Calculated properties

| compound | symmetry | method | DOS at EF [per eV per atom] |
|---|---|---|---|
| Ni1 Rh4 Zn3 | No. 47 | DFT (r2SCAN) | 0.61 |
| Ag2 La2 Y1 | No. 11 | DFT (r2SCAN) | 0.91 |
| C2 Te1 Y4 | No. 63 | DFT (r2SCAN) | 0.35 |
| Tl2PuSnS4 | P2/m | r²SCAN+rVV10 | 0.23 |
| Au1 Cu3 Sr2 | No. 69 | DFT (r2SCAN) | 0.33 |
| Ag1 Al1 La1 Sc1 | No. 216 | DFT (r2SCAN) | 0.81 |
| NiGe2 | C2/m | DFT (r2SCAN) | 0.30 |
| Pd5Ag2Au4 | P-1 | DFT (r2SCAN) | 0.33 |
| 2H-NbS2 | - | r²SCAN+rVV10 | 0.63 |
| Au1 Cu3 Pt2 | No. 123 | DFT (r2SCAN) | 0.40 |
| Ir6 Sb3 Si1 Sr1 | No. 187 | DFT (r2SCAN) | 0.34 |
| Ba3 Pt2 Zn4 | No. 12 | DFT (r2SCAN) | 0.61 |